Q: What does HSE06 on r²SCAN geometries give for a Zn atom (bonded to 4 O; 3.81 Å from the defect) at an O vacancy holding one H (charge -1; as H on metal; the missing O was bonded to 1 In and 2 Ga; nearest metals Ga at 1.6 Å, In at 2.3 Å, Ga at 2.6 Å, Zn at 3.5 Å and Ga at 3.5 Å) in amorphous InGaZnO4 of low density (5.53 g/cm³) (remark: such values missed their lab check; a learned potential made the glass; metals trap two of the electrons, and in HSE06 such forms are almost never as stable as charge +1; includes a lasting rearrangement of the glass)?
A: The ⁶⁷Zn C_Q is 39.7 MHz.

Task: estimate the LAK on r²SCAN geometries result for a Zn atom (bonded to 4 O; 3.24 Å from the defect) at an O vacancy holding one H (charge -1; as H on metal; the missing O was bonded to 1 Ga and 3 Zn; nearest metals Ga at 1.7 Å, Zn at 2.0 Å, Zn at 2.5 Å, Zn at 2.6 Å and Zn at 3.3 Å) in amorphous In-Ga-Zn-O (In:Ga:Zn = 1:1:4) (remark: such values missed their lab check; a learned potential made the glass; it may ionize in a larger cell; metals trap two of the electrons, and in HSE06 such forms are almost never as stable as charge +1; includes a lasting rearrangement of the glass).
Answer: ⁶⁷Zn C_Q -20.4 MHz